Computed values

| formula | symmetry | functional | result |
|---|---|---|---|
| Zn$_2$Au$_2$AgMg | P$\bar{3}$m1, No. 164 | DFT (r2SCAN) | unscreened Drude plasma energy 8.04 eV; lowest unscreened intraband plasma energy over electric-field directions 7.36 eV; lowest volume plasmon energy E$_p$ 11.11 eV; localised surface plasmon Q factor (−ε$_1$/ε$_2$) for 633 nm light 2.4; solar absorptance of an opaque sample 17 %; T$_{lum}$ (film thickness 10 nm) 32 % |
| HgAgCsSe$_2$ | Cmme, No. 67 | r2SCAN+rVV10 | principal EFG component V$_{zz}$ at the Cs site 0.28 ×10²¹ V/m²; EFG asymmetry parameter η at the Cs site 0.55; absolute value of the nuclear quadrupole coupling constant of cesium 0.023 MHz; max. NQR freq. (Cs) 0.005 MHz; principal EFG component V$_{zz}$ at the Ag site -22.9 ×10²¹ V/m²; EFG asymmetry parameter η at the Ag site 0.25 |
| YMo2 | Fd-3m | DFT (r2SCAN) | distance between nearest molybdenum atoms 2.76 Å; d$_{NN}$(Y–Mo) 3.23 Å |
| BeAgRbBr$_4$ | P2$_1$/m, No. 11 | r2SCAN+rVV10 | m$_h$* (∥ b) 0.80 m₀; hole effective mass m$_h$* at 2° to the [10$\bar{1}$] axis 29 m₀ |
| Rh$_2$ZrY | P4/mmm, No. 123 | DFT (r2SCAN) | unscreened Drude plasma energy 5.46 eV; lowest unscreened intraband plasma energy over electric-field directions 4.71 eV; lowest volume plasmon energy E$_p$ 11.47 eV; localised surface plasmon Q factor (−ε$_1$/ε$_2$) for 633 nm light 0.17; solar absorptance of an opaque sample 42 %; T$_{lum}$ (film thickness 10 nm) 39 % |
| MnMgBiO$_6$ | P$\bar{1}$, No. 2 | DFT (r2SCAN) | heat of formation -1.54 eV per atom |
| NpCeSr$_2$As$_4$ | P2/m, No. 10 | r2SCAN+rVV10 | d$_{NN}$(Np–As) 2.90 Å; d$_{NN}$(Ce–As) 2.93 Å; d$_{NN}$(Sr–As) 3.16 Å |
| Pt$_4$PdRh$_4$ | I4/mmm, No. 139 | DFT (r2SCAN) | real part of the dielectric function at 633 nm -26; imaginary part of the dielectric function at 633 nm 28 |
| low-temperature Al$_{11}$Mn$_4$ | - | DFT (r2SCAN) | average partial charge on manganese by Bader partitioning -2.27 e; average partial charge on aluminum by Bader partitioning 0.83 e |
| CoSn(PO4)2 | P21/m | r2SCAN+U | conduction-band density-of-states effective mass 0.64 m₀; effective conduction band density of states (300 K) 1.3e+19 cm^-3; CB1–CB2 separation within the CBM spin channel 0.70 eV; hole mass 10 m₀; density-of-states mass m$_d$* for holes 6.7 m₀; VB effective density of states at room temperature 4.4e+20 cm^-3 |
| RbCaBr2F | P4/mmm | hybrid DFT (HSE06) | theoretical smallest direct gap 5.85 eV; theoretical band gap in the presence of spin-orbit coupling 5.82 eV |
| Fe$_2$Cu$_{10}$Sb$_4$S$_{13}$ | I$\bar{4}$2m, No. 121 | DFT (r2SCAN) | mean Fe spin magnetic moment including the spin polarization it induces 3.89 μB |